DFT results

Calculations on a C atom (bonded to H, 2 C and Ru; one of 3 alike) of intact adsorbed (2,4-dimethylpentadienyl)(ethylcyclopentadienyl)ruthenium on bare, unpassivated (110) RuAl (adsorbed at an areal density of 1.00/nm²) with PBEsol ΔSCF on r²SCAN+rVV10 geometries (remark: not checked against measurements; partly dissociated, with a bond stretched by over 18%) yield a core-level C 1s binding-energy shift (relative to C bonded to H, 2 C and Ru in gaseous Ru(EtCp)(dmpd), 1.43, 1.43 and 2.20 Å from its heavy neighbours, after adding the adsorbate-free surface's work function) of -1.07 eV.
Calculations on a Co atom (bonded to 7 C, and to Si of the surface) of intact adsorbed CoCp(CO)2 on bare CoSi2(111), ending in a Si-Co-Si trilayer (coverage 0.91 per nm²) with r²SCAN ΔSCF on r²SCAN+rVV10 geometries (remark: its lab check passed, but had no case like this; partly dissociated, with a bond stretched by over 18%; less sure for a transition metal in a compound) yield a XPS chemical shift of Co 2p3/2 from the substrate component of 1.08 eV, an initial-state contribution to the Co 2p3/2 core-level shift relative to the substrate peak of 1.26 eV and a screening component of the substrate-referenced cobalt 2p3/2 binding-energy shift of -0.18 eV.
Calculations on a single Al adatom at an A-type step on Al(111) with RPBE (remark: the same calculation in r2SCAN+rVV10 missed its lab check on barriers) yield an energy barrier for adatom hops across the upper terrace of 0.023 eV, an activation energy for adatom hopping along the foot of the step of 0.345 eV, an energy barrier for an adatom at the upper step edge to hop down to the lower terrace of 0.370 eV, an excess energy of the hop-down transition state over the terrace-hop transition state of 0.298 eV, an exchange barrier for interlayer transport down the step, measured from the upper-edge site of 0.045 eV and an ESB for descent by exchange (descent transition state relative to terrace transition state) of -0.027 eV.
With optB88-vdW//rev-vdW-DF2, we obtain for CH$_{3}$NHCHCH$_{2}$ on Co(0001) (remark: the same calculation in rev-vdW-DF2 missed its lab check on binding energies) a Gibbs free energy change on adsorption (harmonic) at 200 °C and 10 Pa of -0.03 eV, a Gibbs free energy change on adsorption (harmonic) at 300 °C and 10 Pa of 0.26 eV and a Gibbs free energy change on adsorption (harmonic) at 400 °C and 10 Pa of 0.54 eV.
Calculations on the reaction O(surface) + F2(g) → 2 F(surface) + 1/2 O2(g) on fluorinated α-Al$_{2}$O$_{3}$(0001), with 15.3 bridging F per nm², after replacing 1.5 O per nm² by 2 F each (simulation cell with a 1.37 nm² cross-section parallel to the surface) with r²SCAN+rVV10 (remark: not checked against measurements; a rebuilt layer, which a real surface needn't reach) yield an average ΔE of reaction over the coverage range from zero to the present coverage of -3.31 eV.
Calculations on CaHg$_{2}$ (space group P6/mmm) (crystal structure from r2SCAN) with DFT (r2SCAN) yield a specific Sharvin conductance, (0001) plane of 0.486 ×10¹⁵ S/m², a specific Sharvin conductance, (10$\bar{1}$0) plane of 0.432 ×10¹⁵ S/m², a specific Sharvin conductance, (11$\bar{2}$0) plane of 0.443 ×10¹⁵ S/m² and a specific Sharvin conductance, (10$\bar{1}$1) plane of 0.503 ×10¹⁵ S/m².
With PBEsol at r²SCAN's lattice, we obtain for a nitrogen interstitial ($\mathrm{N_{i}}$) in InGaZnO$_{4}$ (space group P2/m) (ordered rows of Ga and Zn, defect charge 0, C1 (pseudo-Cs) symmetry) a length of the defect's N-O bond of 1.339 Å.
With transition-state theory on HSE06-D3(BJ)//r²SCAN+rVV10, we obtain for the reaction Si2H6(g) → SiH3* + SiH3* (dissociative adsorption; SiH3 goes to the Ge adatom and SiH3 to the Ge rest atom) at an adatom and the nearest rest atom (bare Ge and bare Ge) on clean adatom-covered Ge(111)-(2×2) surface (cell cross-section 1.66 nm² parallel to the surface) (remark: r2SCAN+rVV10 missed its lab check on barriers) a log10 of the reaction rate per free site in s⁻¹ from the gas at 1 Torr and 300 °C of -1.0, a log10 of the reaction rate per free site in s⁻¹ from the gas at 1 Torr and 400 °C of -0.6, a log10 of the reaction rate per free site in s⁻¹ from the gas at 1 Torr and 500 °C of -0.2, a base-10 logarithm of the rate constant (s⁻¹) at 300 °C, with the adsorbed state as the initial state of 4.0, a base-10 logarithm of the rate constant (s⁻¹) at 400 °C, with the adsorbed state as the initial state of 5.1 and a base-10 logarithm of the rate constant (s⁻¹) at 500 °C, with the adsorbed state as the initial state of 5.8.
With r²SCAN+rVV10, we obtain for Sn on In's site in free-standing monolayer InSe (remark: not checked against measurements) a formation energy when neutral (from α-Sn and solid In) of 1.47 eV.
With r²SCAN+rVV10//rev-vdW-DF2, we obtain for atomic H adsorbed on Mo(321) (remark: the same calculation in rev-vdW-DF2 missed its lab check) a formation energy with H$_{2}$(g) as the reference state of -0.90 eV.
Calculations on the gas-phase dissociative electron attachment e⁻ + Ir(O)H → IrH + O⁻ with PBE0-D3(BJ)//ωB97X-D3(BJ) (remark: not checked against measurements) yield a thermodynamic energy threshold E$_{thr}$ at 0 K of 3.24 eV.
With TASK, we obtain for an N DB with three Ga back bonds near the SiO$_{2}$/GaN interfaces on the polar faces (d = 1.0 Å into GaN, interface 2: N-polar GaN(000$\bar{1}$)/SiO$_{2}$) (remark: one site in one model; the same calculation in HSE06 failed its lab check on Si and SiC) a (0/-1) charge transition level above the VBM of GaN of 1.19 eV.